monoclinic zirconium(IV) oxide, Se_{O}, charge -1, spin 1/2, on the O site with 3 Zr at a mean 2.09 Å, about C1 symmetry, nucleus: Zr with 7 O at 2.06 to 2.29 Å, 3.13 Å from the atom with the most spin by DD-PBE0 on HSE06 geometries (remark: hardly checked against measurements for such a metal; much of the isotropic part may be the PAW potential's error; the isotropic part is numerically unsure by about 3 MHz; the orbital term is left out, and may be large; the isotropic part lacks core polarization) → ⁹¹Zr isotropic hyperfine coupling constant 30.7 MHz
HfZrO4 in Pc, Si on Hf's site next to W on Hf's site, polar orthorhombic phase, Hf and Zr in alternate (001) planes, charge 0, spin 1, about C1 symmetry, nucleus: Zr with 7 O at 2.06 to 2.26 Å, 3.35 Å from the atom with the most spin by r²SCAN on HSE06 geometries (remark: hardly checked against measurements for such a metal; the isotropic part is numerically unsure by about 3 MHz; the isotropic part lacks core polarization; in a test radical the isotropic part was over 25% off the all-electron value) → ⁹¹Zr isotropic hyperfine coupling constant -7.71 MHz